DFT results

loss of NO⁺ from gaseous Co(CO)(NO)(PH<sub>3</sub>)⁺ to leave neutral Co(CO)(PH<sub>3</sub>) by ωB97M-V//ωB97X-D3(BJ) (remark: not checked against measurements; the double hybrid and the other functionals disagree; spin-contaminated) -> D(0 K) 4.30 eV
gas-phase dissociation SiF3(OSiMe3)⁺ → SiF3 + OSiMe3⁺ (rearranged) by ωB97M-V//ωB97X-D3(BJ) (remark: not checked against measurements) -> D(0 K) 2.49 eV